First-principles data

[r2SCAN+rVV10] BiGa₂Te₄ (I4/m): electrons per atom (filled shells, Bi 6s) = 2.0, band centre from the valence band top (filled shells, Bi 6s) = -10.33 eV, electrons per atom (filled shells, Bi 6p) = 2.7, band centre from the valence band top (filled shells, Bi 6p) = -2.19 eV, electrons per atom (filled shells, Ga 4s) = 1.2, band centre from the valence band top (filled shells, Ga 4s) = -6.61 eV
[GW (G₀W₀@r2SCAN)] NaS₂Sm (R3̄m) (remark: 4f levels left out): calculated band gap = 3.89 eV
[r2SCAN+rVV10] CdCl₆IrRb (P312): electron density of states mass = 10 m_e, effective density of conduction states at 300 K = 7.9e+20 per cm³, distance to the next conduction band = 0.05 eV, hole mass = 6.9 m_e, hole density of states mass = 12 m_e, effective density of valence states at 300 K = 1.1e+21 per cm³
[r2SCAN+rVV10] Ho(C₂O₄)F·4H₂O (C2/c): electrons per atom (filled shells, Ho 5d) = 1.1, band centre from the valence band top (filled shells, Ho 5d) = -3.67 eV, electrons per atom (filled shells, H 1s) = 0.4, band centre from the valence band top (filled shells, H 1s) = -6.41 eV, electrons per atom (filled shells, C 2p) = 1.9, band centre from the valence band top (filled shells, C 2p) = -6.00 eV